When Sb-doped Si3Ge (P-4m2, 0.694% of Si sites substituted, 2.5×10²⁰ cm⁻³) (ordered alloy, periodic array of neutral dopants, site beside 2 Si and 2 Ge, at the undoped r2SCAN lattice, site symmetry mm2, no spin-orbit coupling) is calculated with r2SCAN (remark: the same calculation in HSE06 missed its lab check; another form is close in energy, and other methods may prefer it; the sampled k-points may miss some valleys), the conductivity effective mass of the undoped host with an equal electron concentration in jellium is 0.436 m_0 and the unscreened plasma frequency of the undoped host with the same number of electrons in a jellium background is 0.892 eV.

When nickel-doped ZrO2 in the polar Pca2_1 phase, Ni on 9.38% of cation sites with compensating V_O on 4.69% of O sites (zero stress, single Zr29Ni3O61 SQS, homogeneous polarization switching via Pbcm, O ions crossing the cation planes) is calculated with PBEsol (remark: not checked against measurements), the energy barrier to polarisation reversal, ΔEb is 138.8 meV per formula unit, the reaction energy of polarization switching, E_final − E_initial, without dopant rearrangement is 36.8 meV per formula unit and the ferroelectric polarization Ps along c, half of the total reversal 2P_s is 72.3 μC/cm2.

When the initial uptake of RuO4 after the inhibitor acetylacetone (enol) (100 Pa; a full layer wherever it stays) on clean TiN(100) versus amorphous SiO2 with a surface OH density of 4.1 per nm² (precursor gas at 10 Pa) is calculated with transition-state theory on optB88-vdW//r2SCAN+rVV10 (no better than guessing on published processes) (remark: r2SCAN+rVV10 missed its lab check on sticking probabilities; first steps on ideal surfaces, not a film's selectivity; one patch of a glass that a learned potential made; the limits are for a further step that takes 1 s or no time; the slab has a lower form; this approach missed its lab check on selectivity; uptake on TiN(100) is rough), the lower bound on log10 of the TiN(100):SiO2 uptake-rate ratio at 150 °C is 10.1, the lower bound on log10 of the TiN(100):SiO2 uptake-rate ratio at 250 °C is 8.8, the lower bound on log10 of the TiN(100):SiO2 uptake-rate ratio at 350 °C is 7.7, the upper limit of lg(R_TiN(100)/R_SiO2) at T = 150 °C is 22.2, the upper limit of lg(R_TiN(100)/R_SiO2) at T = 250 °C is 20.8 and the upper limit of lg(R_TiN(100)/R_SiO2) at T = 350 °C is 19.7.

We ran r2SCAN+rVV10 on P21/c ZrO2 with 3.12% of the cations replaced by Ca, charge-balanced by O vacancies at 1.56% site concentration (on a (111) polar-phase template at +2% epitaxial strain, in its own energetically favored orientation, one Zr31CaO63 quasirandom configuration) (remark: not checked against measurements) and found that its energy relative to the polar o-phase (Pca2_1) film is -7.9 meV per formula unit.

When the gas-phase reaction SeCl2 + H2O → SeCl(OH) + HCl is calculated with ωB97M-V//PBE0-D3(BJ) (remark: not checked against measurements; the barrier from the reactants' complex may be much higher), the ΔH^‡ at 298 K for one step, referenced to isolated reactants is 84.4 kJ/mol, the Δ‡G (one step, 298 K, 1 bar, from separated reactants) is 128 kJ/mol, the Δ‡G (one step, 500 K, 1 bar, from separated reactants) is 159 kJ/mol and the Δ‡G (one step, 700 K, 1 bar, from separated reactants) is 190 kJ/mol.

We ran a collision-limit estimate on CCSD(T)//PBE0-D3(BJ) on the gas-phase reaction ZnCl(SMe) → ZnCl + SMe (remark: not checked against measurements) and found that its upper-bound log10 k(p→∞) at 200 °C, with k in s⁻¹ is -18.5, its upper-bound log10 k(p→∞) at 300 °C, with k in s⁻¹ is -12.2 and its upper-bound log10 k(p→∞) at 400 °C, with k in s⁻¹ is -7.8.

We ran PBEsol ΔSCF on r2SCAN+rVV10 geometries on a C atom (bonded to H, O and C, and to Mo of the surface) of intact adsorbed benzaldehyde on clean Mo(110) (adsorbed at an areal density of 0.89/nm²) (remark: not checked against measurements) and found that its core-level C 1s binding-energy shift (relative to C bonded to H, O and C in gaseous benzaldehyde, after adding the adsorbate-free surface's work function) is -2.43 eV.

We ran PBEsol on HSE06 geometries on the complex formed by a missing O atom and a missing O atom in A-lanthanum sesquioxide (charge -3, spin 3/2, on the O site with 4 La at a mean 2.39 Å and the O site with 4 La at a mean 2.39 Å, about C2h symmetry, nucleus: O with 4 La at 2.35 to 2.45 Å, 4.59 Å from the atom with the most spin, mean of 2 alike) (remark: the ground state is unsure) and found that its isotropic ¹⁷O HFCC is -0.22 MHz, its oxygen-17 anisotropic hyperfine constant b, defined by A∥ = a + 2b is -0.66 MHz and its local spin population from Voronoi analysis is 0.035 electrons.

We ran scalar-relativistic r2SCAN on the arsenic–tin neutral-atom pair in isolation (state: lowest found, ratio: interaction energy / unscreened nuclear repulsion energy) (remark: not checked against measurements) and found that its ratio of the interatomic potential to the unscreened nuclear Coulomb repulsion at 0.7 Å is 0.0236, its ratio of the interatomic potential to the unscreened nuclear Coulomb repulsion at 0.8 Å is 0.0165, its ratio of the interatomic potential to the unscreened nuclear Coulomb repulsion at 0.9 Å is 0.0113, its ratio of the interatomic potential to the unscreened nuclear Coulomb repulsion at 1 Å is 0.00772, its ratio of the interatomic potential to the unscreened nuclear Coulomb repulsion at 1.1 Å is 0.00532 and its ratio of the interatomic potential to the unscreened nuclear Coulomb repulsion at 1.2 Å is 0.00370.

We ran optB86b-vdW on r2SCAN geometries on dissolved Co in NbC (space group Fm-3m) (rich limits set by the pure elements or spontaneous vacancies, ignoring other compounds) (remark: not checked against measurements; this route is in doubt) and found that its Nb-rich equilibrium activation enthalpy of interstitial diffusion, with its most stable site as the zero of energy is 3.83 eV and its C-rich equilibrium activation enthalpy of interstitial diffusion, with its most stable site as the zero of energy is 3.71 eV.

When the CH3C(O)CC(CH2)O* + O* → CH3C(O)CC(CH)O* + OH* step on the (211) surface of Ir is calculated with rev-vdW-DF2 (remark: not checked against measurements), the surface reaction energy ΔE, each adsorbate in its own cell is -0.02 eV.

When the reaction [C6H5N]H* + Hf(OiPr)4 → [C6H5N]Hf(OiPr)3* + iPrOH (Hf(OiPr)4 = tetraisopropoxohafnium) at a full inhibitor layer of aniline (bound by aniline → C6H6N* + ½ H2; 2.0 per nm²) on clean W(110) (1.48 nm² supercell) is calculated with optB88-vdW//r2SCAN+rVV10 (remark: not checked against measurements), the ETS − E(separated reactants) is -1.29 eV, the energy barrier with respect to the adsorbed state is 0.73 eV, the reaction energy before product desorption, relative to the separated reactants is -1.45 eV and the E(separated products) − E(separated reactants) is -1.27 eV.